tetragonal Co1 Cu4 Ni5 [P4/mmm]
functional: DFT (PBEsol)
ΔHf: 0.03 eV atom⁻¹

rhombohedral Ga4 Pd3 Pt1 [R3], In replacing Ga (next to 6 Ga, 6 Pd and 1 Pt), on 1 of 16 sublattice sites
functional: HSE12s
density of electronic states g(E) within roughly 0.4 eV on either side of the Fermi level: 0.222 states/eV per atom

tetragonal ordered PbSnS1.5Se0.5 [P4mm], (110) facet, 8.8 Å thick film
functional: HSE06 hybrid DFT
mean nearest-neighbour (NN) spacing: 2.713 Å
film thickness t from the outermost nuclear positions: 5.794 Å
minimum nearest-neighbour distance: 2.555 Å

monoclinic Co1 Ge1 Zr2 [P21/m], (110) facet, 9.0 Å thick film
functional: HISS
work function φ: 4.51 eV

tetragonal Hf3 Y4 [I4/mmm]
functional: r2SCAN meta-GGA
unit-cell edge length a: 3.284 Å
c-axis length: 36.13 Å
ρ_calc: 7.593 g/cm3
mean nearest-neighbour (NN) spacing: 3.228 Å
mean bond length at the Y site for 12-fold coordination: 3.504 Å

ferroelectric LiNbO3 [R3c], S replacing O, on 1 of 24 sublattice sites
functional: DFT-LDA
remark: doubtful: it includes the strain energy of another functional's geometry
ΔE_sub: 4.47 eV

orthorhombic O4 Si1 Ti1 [Cmmm], (010) facet, 12.6 Å thick film
functional: HSE06 hybrid DFT
EA: 6.15 eV

Mo2STe3 [P-6m2], neutral Mo-on-Te antisite (site 1 of 3), 48-atom cell
functional: GAM
remark: doubtful: the moment doesn't fit the electron count, so bands are partly filled on this k-mesh
M_tot per cell: 1.802 μ_B
maximum local spin moment: 1.160 μ_B

Sr3Mn2O7 [I4/mmm], neutral O vacancy (site 2 of 3), 48-atom cell
functional: HSE06 hybrid DFT
remark: not the ground state
calculated largest eigenvalue gap in the neighborhood of the Fermi level: 0.335 eV
calculated E_gap (HOMO-LUMO): 0.000 eV
M_tot per cell: 26 μ_B
maximum local spin moment: 3.467 μ_B

Ca5Pd2 [C2/c], (001) surface, 11.3 Å film
functional: r²SCAN+D3(BJ)-ATM
density of electronic states g(E) within roughly 0.2 eV on either side of the Fermi level: 0.591 states/eV per atom

rhombohedral Au2 Cu3 In1 Sn6 [R-3], (11-20) facet, 7.5 Å thick film
functional: HSE06 hybrid DFT
density of electronic states g(E) within roughly 0.2 eV on either side of the Fermi level: 0.337 states/eV per atom

Sc2Cu2Zn [P4/mbm]
functional: r2SCAN meta-GGA
unit-cell edge length a: 7.037 Å
c-axis length: 3.406 Å